crystal; space group; case; method; remark; result
tetragonal Sb4AlP4As; I-4m2; keeping the In4AlP4As lattice; HSE06; doubtful; density of states within about 0.2 eV of the Fermi energy 0.341 states/eV per atom
tetragonal yttrium niobate; I4_1/a; -; PBEsol; -; "average high-frequency dielectric constant 4.863; zero-frequency electronic refractive index (directional average) 2.205; birefringence (n_e − n_o) -0.065"
MgHfGa2; P4/mmm; -; r2SCAN; -; bulk modulus K 97 GPa
rhombohedral GaTi2N; R-3m; shear strain of +2.25% between the [1-100] and [0001] directions; r2SCAN; -; "mean nearest-neighbour (NN) spacing 2.238 Å; shortest bond length from N to its first coordination sphere 2.070 Å; longest N bond length in the first coordination shell 2.083 Å"
rhombohedral ordered Ta0.25Nb0.75Se2; R3m; -; r²SCAN+D3(BJ); -; theoretical band-gap energy 0.0 eV
tetragonal Ti4ScHf3As4; I4mm; keeping the Hf3ScTi4P4 lattice; r2SCAN; -; "mean nearest-neighbour (NN) spacing 2.632 Å; average nearest-neighbor distance at the 9-coordinate As site 2.662 Å"
hexagonal CuPtBa; P-6m2; keeping the BaPtZn lattice; r2SCAN; -; "density of states within about 0.2 eV of the Fermi energy 0.369 states/eV per atom; average band velocity magnitude at E_F 6.445 10⁵ m/s; orientationally averaged unscreened plasma frequency 3.939 eV; in-plane Drude plasma frequency 4.463 eV; unscreened plasma frequency along c 2.593 eV; ρ × λ (directional average) 20.71 10⁻¹⁶ Ω m²"
rhombohedral TlCsO2; R-3m; -2.25% biaxial strain parallel to (0001), zero out-of-plane strain; r2SCAN; -; theoretical band-gap energy 1.6 eV
monoclinic ordered Sr2AsCl0.5Br0.5; P2/m; -1% equibiaxial strain in (100); HISS; -; theoretical band-gap energy 2.2 eV
tetragonal InPd6Ti; P4/mmm; -; PBEsol; -; formation energy from the elements -0.6 eV per atom
tetragonal RhPdY2; P4/mmm; -; LDA; -; average volume per atom 19 Å³/atom
tetragonal YbCs2Cl4; I4/mmm; +1.5% equibiaxial strain in (001); LDA; -; average volume per atom 33 Å³/atom
monoclinic AgMo; P2_1/m; -; HSE06; doubtful; average band velocity magnitude at E_F 5.977 10⁵ m/s
V3Au5; Amm2; -; PET-OMat-S (machine-learned potential); -; average volume per atom 17 Å³/atom
monoclinic silver metaborate; Cc; -; PBEsol; -; "directionally averaged hole effective mass (harmonic mean) 0.912 m₀; G_VRH 11.69 GPa; Young's modulus E in the Hill approximation 30.52 GPa; polycrystalline Poisson's ratio ν (Hill average) 0.305; isotropic aggregate V_P 3.082 km s⁻¹"
trigonal germanium monosulfide; P3m1; +1% equibiaxial strain in (0001); rev-vdW-DF2; -; lowest zone-center optical phonon frequency (negative if imaginary) 223.1 cm⁻¹